## GaInAs₂(110) slab (space group Pmn2₁)
r²SCAN+rVV10 results
surface energy: 0.6 J/m2

## Mo₂Li₂O₇(135̄) slab (space group C2/c)
r²SCAN+U+rVV10 results
surface energy: 0.5 J/m2

## SrMg2Se3 (space group P-3m1), (10-13) surface
r²SCAN+rVV10 results
surface energy: 0.6 J/m2

## MgNi (space group Cmcm)
r2SCAN results
incompressibility: 88 GPa

## CsSe₃S₃ (space group P1)
HSE06 results
theoretical minimum direct band gap: 2.19 eV

## RhIrC₄N₄ (space group I4/m), face: (0 0 1)
r²SCAN+rVV10 results
remark: with most of the surface rearranged
average surface energy of the equilibrium crystal shape: 0.61 J/m2
dominant facet family's share of the equilibrium crystal shape (ECS) area: 48 %
Wulff shape flatness: 3.4
equilibrium crystal shape (ECS) elongation: 1
equilibrium morphology sphericity: 0.73
E_f of a 5 nm nanoparticle: 0.413 eV atom⁻¹

## TcPt₁₅S₁₆ (space group C2/m)
r2SCAN results
ρ_calc: 10.61 g/cc
energy relative to competing phases: 101 meV/atom
cohesive energy of the solid: 4.79 eV atom⁻¹

## Pa₃Ho₃Ce₂O₁₆ (space group P4̄m2)
HSE06 results
ρ_calc: 9.38 g/cc
energy relative to competing phases: 1 meV/atom

## Al₅CuO₈ (space group F4̄3m), H interstitial (Hᵢ)
r²SCAN, against HSE06's band edges results
donor ionisation energy (E_C − E_D): 1.62 eV
acceptor level position above E_v: 2.03 eV
trap depth of the deepest defect level, relative to the nearest band edge: 1.11 eV
ΔE_form(H_i, q = +1) at the VBM: 1.16 eV

## Ca3Pt2 (space group P4/mbm)
r2SCAN results
ρ_calc: 6.96 g/cc
energy relative to competing phases: 38 meV/atom
cohesive energy of the solid: 4.39 eV atom⁻¹
Fermi-level density of states: 0.18 per eV per atom

## Cs3SbSe3 (space group P213)
HSE06 results
theoretical bandgap: 3.1 eV

## RuPdSbTe₃ (space group Pca2₁)
r²SCAN+rVV10 results
incompressibility: 103 GPa

## Ti₃Ge(111) slab (space group Cmcm)
r2SCAN results
surface energy: 2.0 J/m2

## AlPmO₃ (space group R3̄c)
r2SCAN results
remark: 4f levels left out
theoretical bandgap: 5.0 eV

## La4SeSI4 (space group R-3m)
optB86b-vdW results
ΔH_f: -1.8 eV atom⁻¹

## MoO₃ (space group Pnma)
r²SCAN+U results
total magnetic moment per atom: 0.0 μ_B/atom